1. C (Fd-3m), N on C's site next to N on C's site, charge 0, D3d symmetry: HSE06 at r2SCAN's lattice mean distance from N to 3 C neighbours (for the other of the defect's two N) 1.443 Å, mean distance from N to 3 C neighbours (for one of the defect's two N) 1.443 Å